Simulation summary

compound	space group	theory	remark	result
beta-NaFeO2-type MgSnN2	-	r2SCAN	signs depend on the cell's orientation	Pockels coefficient (r33) 2.06 pm/V; Pockels coefficient (r23) -0.76 pm/V; Pockels coefficient (r42) -0.50 pm/V; Pockels coefficient (r13) -0.42 pm/V; Pockels coefficient (r51) -0.26 pm/V
As2 Ba1 Mg1 Sr1	Cmc21	r2SCAN and r2SCAN+rVV10	signs depend on the cell's orientation	Pockels coefficient (r33) -2.15 pm/V; Pockels coefficient (r23) 1.74 pm/V; Pockels coefficient (r42) 1.07 pm/V; Pockels coefficient (r13) 1.03 pm/V; Pockels coefficient (r51) 0.80 pm/V
ZnAl2TeSe3	P1	r2SCAN and r2SCAN+rVV10	signs depend on the cell's orientation	Pockels coefficient (r41) -2.32 pm/V; Pockels coefficient (r52) -2.32 pm/V; Pockels coefficient (r63) -2.19 pm/V; Pockels coefficient (r11) -0.62 pm/V; Pockels coefficient (r53) -0.53 pm/V; Pockels coefficient (r23) -0.46 pm/V
Ag1 Au1 Ba1 Ge1 S4	C2	r2SCAN and r2SCAN+rVV10	signs depend on the cell's orientation	Pockels coefficient (r63) 0.34 pm/V; Pockels coefficient (r52) 0.27 pm/V
Ge3 O8 Si1	P3221	r2SCAN	signs depend on the cell's orientation	Pockels coefficient (r11) 0.82 pm/V; Pockels coefficient (r41) -0.15 pm/V
SrAg2F8	I422	r2SCAN	signs depend on the cell's orientation	Pockels coefficient (r41) -0.85 pm/V
LBO (LiB3O5)	Pna21	r2SCAN	signs depend on the cell's orientation	Pockels coefficient (r42) 0.46 pm/V; Pockels coefficient (r51) -0.26 pm/V; Pockels coefficient (r23) 0.25 pm/V; Pockels coefficient (r33) 0.20 pm/V; Pockels coefficient (r13) -0.06 pm/V
O6 Pb2 Ti1 Zr1	Cm	r2SCAN	signs depend on the cell's orientation	Pockels coefficient (r42) -3.82 pm/V; Pockels coefficient (r51) 3.64 pm/V; Pockels coefficient (r62) 1.17 pm/V; Pockels coefficient (r21) 0.50 pm/V
Al3 Ga1 N4	Pm	r2SCAN	signs depend on the cell's orientation	Pockels coefficient (r11) 1.79 pm/V; Pockels coefficient (r31) -0.67 pm/V; Pockels coefficient (r21) -0.65 pm/V; Pockels coefficient (r62) -0.42 pm/V; Pockels coefficient (r53) -0.42 pm/V; Pockels coefficient (r23) 0.19 pm/V
Cu2 Mg1 S1 Si1 Te3	Cm	r2SCAN and r2SCAN+rVV10	signs depend on the cell's orientation	Pockels coefficient (r62) 0.97 pm/V; Pockels coefficient (r31) 0.85 pm/V; Pockels coefficient (r21) 0.78 pm/V; Pockels coefficient (r11) 0.61 pm/V
Mo1 S2 Se6 W3	P3m1	r2SCAN and r2SCAN+rVV10	signs depend on the cell's orientation	Pockels coefficient (r22) 0.24 pm/V; Pockels coefficient (r33) 0.12 pm/V; Pockels coefficient (r51) 0.01 pm/V; Pockels coefficient (r13) 0.00 pm/V
Ga1 P1	-	r2SCAN	signs depend on the cell's orientation	Pockels coefficient (r41) -1.40 pm/V
NaVO2F2	P21	r2SCAN	signs depend on the cell's orientation	Pockels coefficient (r63) -0.71 pm/V; Pockels coefficient (r41) -0.38 pm/V
half-Heusler TbNiSb	-	r2SCAN	signs depend on the cell's orientation	Pockels coefficient (r41) 2.15 pm/V
Zn3In2O6	R3m	r2SCAN	signs depend on the cell's orientation	Pockels coefficient (r33) 7.04 pm/V; Pockels coefficient (r13) 2.66 pm/V; Pockels coefficient (r51) -0.65 pm/V; Pockels coefficient (r22) 0.08 pm/V
Cl1 O4 P1 Sn2	Ama2	r2SCAN	signs depend on the cell's orientation	Pockels coefficient (r23) -5.24 pm/V; Pockels coefficient (r13) -2.07 pm/V; Pockels coefficient (r51) 1.61 pm/V; Pockels coefficient (r33) -0.78 pm/V; Pockels coefficient (r42) -0.06 pm/V